With DFT (r2SCAN), we obtain for the Fe6GeB2(110) surface [#71] a surface energy of 1.91 J/m².
Calculations on Ti4NbIn3 [#65] with DFT (r2SCAN) yield a formation energy of -0.23 eV per atom.
Calculations on the (302) surface of Mn3Se2S4 [P21/c] with DFT (r2SCAN) (remark: perhaps lowered by a distortion) yield a surface energy of 0.54 J/m².
Calculations on Y4Al2O9 (YAM) [#14] with G0W0@r2SCAN (with r2SCAN's spin-orbit coupling added) yield a calculated least direct gap by G0W0 with spin-orbit coupling of 6.86 eV and a calculated excess of the least direct gap over the band gap by G0W0 with spin-orbit coupling of 0.02 eV.
With DFT (r2SCAN), we obtain for Mn5ZnGa4 [P4/mmm] a volume of 14.2 Å³ per atom.
Calculations on Li2AgSb [#216] with r2SCAN+rVV10 yield a net magnetic moment of 0.00 μB per atom.
With r2SCAN+rVV10, we obtain for Bi2Sn3Te6 [#166] a formation energy of -0.28 eV per atom.
With r2SCAN+rVV10, we obtain for the CrNb4S8(0001) surface [#194] a work function of 4.56 eV.
Calculations on Li2MgZnN2 [I-42d] with hybrid DFT (HSE06) yield a calculated least direct gap of 2.77 eV.
When Pb3O4 (red lead, P42/mbc) is measured, the band gap is 2.25 eV. Calculations on Pb3O4 (lead(II,IV) oxide) [#55] with GW (G0W0@r2SCAN) yield a calculated band gap of 2.22 eV.
Calculations on YCoGa [Pnma] with DFT (r2SCAN) yield a volume of 18.2 Å³ per atom.
With diffusion Monte Carlo on cohesion (with LDA's fixed nodes), we obtain for BaSi2B2O8 [Pnma] a cohesive energy by diffusion Monte Carlo of 6.59 eV per atom.
Calculations on the TiV5(31-2) surface [#12] with DFT (r2SCAN) yield a work function of 3.70 eV.
With hybrid DFT (HSE06), we obtain for Sr3MgSb2O9 [#164] a calculated band gap of 2.99 eV.
With G0W0@r2SCAN, we obtain for TiNbIr2 [#123] (start: r²SCAN) a quasiparticle weight Z at the Fermi level by G0W0 from r2SCAN of 0.71, a narrowing of the bands at the Fermi level by G0W0 from r2SCAN of -8 % and an occupied bandwidth by G0W0 from r2SCAN of 9.11 eV.
With derived from VASP (r2SCAN) and from the RPA on formation and cohesion (on r2SCAN's orbitals), we obtain for ScMg2Zn [#216] an excess of the RPA's formation energy over the functional's of 0.038 eV per atom.